DFT results

LAK with a full core hole on r²SCAN geometries predicts that an O atom (neighbours Zn at 1.98 Å (which has 4 O), In at 2.05 Å (4 O), In at 2.22 Å (6 O); 2.28 Å from the defect) at an O vacancy (charge +2; the missing O was bonded to 3 In and 1 Zn; nearest metals Zn at 2.1 Å, In at 2.2 Å, In at 2.4 Å, In at 2.6 Å and In at 3.5 Å) in amorphous In-Ga-Zn-O (In:Ga:Zn = 2:1:3) (1 eV broadening, energy scale calibrated to ZnO's measured peak) (remark: such values missed their lab check; a learned potential made the glass; includes a lasting rearrangement of the glass) has an onset of the O K-edge absorption (where the cross-section reaches 0.25 Mb) of 531.07 eV, a centroid of the O K-edge absorption (over 528 to 548 eV) of 538.11 eV, a peak energy of the O K-edge absorption (1st of 4 peaks) of 532.3 eV, a peak energy of the O K-edge absorption (2nd of 4 peaks) of 534.3 eV, a peak energy of the O K-edge absorption (3rd of 4 peaks) of 539.8 eV and a peak energy of the O K-edge absorption (4th of 4 peaks) of 545.2 eV. r²SCAN with half a core hole predicts that the O atom (of those within 4 Å) whose 1s level changes most at an O vacancy (charge +2) in a-InGaZnO<sub>4</sub> (cooling rate 3 K/ps) (remark: such values missed their lab check; a learned potential made the glass; some sites aren't minima in HSE06; some sites include a lasting rearrangement of the glass) has an onset of the O K-edge absorption (where the cross-section reaches 0.25 Mb, with 1 eV broadening, calibrated to ZnO's measured peak, mean over 38 sites) of 531.71 eV, an onset of the O K-edge absorption (where the cross-section reaches 0.25 Mb, with 1 eV broadening, calibrated to ZnO's measured peak, lowest of 38 sites) of 530.11 eV, an onset of the O K-edge absorption (where the cross-section reaches 0.25 Mb, with 1 eV broadening, calibrated to ZnO's measured peak, highest of 38 sites) of 532.55 eV, a scatter (1σ) of the onset of the O K-edge absorption (over 38 sites) of 0.55 eV, an onset of the O K-edge absorption (where the cross-section reaches 0.25 Mb, with 1 eV broadening, calibrated to ZnO's measured peak, mean over the 4 sites where it's bonded to 2 In and 2 Ga) of 532.20 eV and an onset of the O K-edge absorption (where the cross-section reaches 0.25 Mb, with 1 eV broadening, calibrated to ZnO's measured peak, mean over the 5 sites where it's bonded to 2 In, 1 Ga and 1 Zn) of 531.80 eV.